PBEsol ΔSCF on HSE06 geometries run on nitrided SiO2 film on a 4H-SiC(11-20) substrate, Si atom (bonded to 4 O at 1.60 to 1.64 Å; 6.1 Å from the defect's centre; 3.5 Å into the amorphous SiO2 from the other interface) at interstitial H (charge +1; 3.1 Å into the amorphous SiO2 from the interface) in a stack (remark: atoms' shifts narrowly missed their lab check; one small model of the interface; the frozen core made Si's shifts 12% too large in test molecules; includes this model's interface dipole) finished: Si 2p XPS peak shift toward higher binding energy relative to the mean line inside defect-free 4H-SiC = 3.17 eV, Si 2p binding energy shift due to initial-state effects, relative to the line averaged over the 4H-SiC interior before the defect is introduced = 1.65 eV, final-state shift ΔE_final(Si 2p) vs. the mean line inside defect-free 4H-SiC = 1.52 eV